DFT results

* Li2 O4 Po1 (100) surface (space group P4122): r2SCAN meta-GGA surface formation energy 0.5 J/m^2
* Al3 C8 Nb12 (space group P63/mcm): r2SCAN meta-GGA mass density 6.94 g cm⁻³, decomposition energy (negative if stable) -18 meV atom⁻¹, cohesive energy of the solid 7.14 eV atom⁻¹, density of states at the Fermi level 0.26 per eV per atom
* Al3 Ca1 (10-10) surface (space group P63/mmc): r2SCAN+rVV10 E_vac − EF 3.1 eV
* Ag1 Al1 La1 O6 Ta1 (space group F-43m): HSE06 hybrid DFT heat of formation -2.7 eV atom⁻¹
* NaCl-type ScBi: r2SCAN+rVV10 volume 27 A^3/atom
* Pd2Be (space group I4/mmm): r2SCAN meta-GGA mass density 9.92 g cm⁻³, decomposition energy (negative if stable) -16 meV atom⁻¹, cohesive energy of the solid 4.50 eV atom⁻¹, density of states at the Fermi level 0.30 per eV per atom
* Co1 Se2 (space group Pbcn): r2SCAN meta-GGA total magnetic moment per atom 0.3 μB per atom
* C4 Ta1 Ti3 (space group C2/m): r2SCAN meta-GGA G 215 GPa, E-modulus 513 GPa
* O1 Sc3 (space group P6322): r2SCAN meta-GGA volume 18 A^3/atom
* B1 Be6 N4 (space group P3m1): r2SCAN meta-GGA volume 7 A^3/atom
* Si1 Ta2 Te4 (space group P21/c): r2SCAN+rVV10 compression modulus 42 GPa
* Bi4 Li1 S7 (space group P1): r2SCAN+rVV10 calculated VBM–CBM gap 1.2 eV
* half-Heusler HfPtSn, neutral hafnium-site vacancy (V_Hf): r2SCAN meta-GGA ΔM_tot per vacancy 0.00 μB
* C18 Cs1 Ga9 O6 Ta6 Ti24 (space group P-62m): r2SCAN meta-GGA volume 13 A^3/atom
* K3 Na1 S6 Sn2 (space group C2/m): r2SCAN+rVV10 mass density 3.30 g cm⁻³, decomposition energy (negative if stable) 10 meV atom⁻¹, cohesive energy of the solid 3.51 eV atom⁻¹
* B16 I1 O48 Rh15 (space group P-1): B3LYP mass density 5.74 g cm⁻³
* TaMoTe3I (space group Pmna): r2SCAN+rVV10 G 28 GPa, E-modulus 68 GPa
* As7 Ba2 I1 (111) surface (space group P213): r2SCAN meta-GGA (remark: may be polar) surface formation energy 0.3 J/m^2
* Sr16Ca7NiTiW7O48 (space group P1): r2SCANh calculated VBM–CBM gap 1.9 eV
* Zr3AlSi5 (space group Cmcm), (331) surface: r2SCAN meta-GGA surface formation energy 1.7 J/m^2
* Al2 Fe1 Os1 Ta2 (001) surface (space group P21/m): r2SCAN meta-GGA surface formation energy 2.8 J/m^2
* Ca2 Sn1 (space group P-62m): r2SCAN+rVV10 volume 32 A^3/atom
* Ag1 Hf4 Hg2 N2 (space group P2/m): r2SCAN meta-GGA calculated VBM–CBM gap 0.0 eV
* P2 S8 Zn3 (111) surface (space group P-4n2): r2SCAN meta-GGA ionisation energy 6.1 eV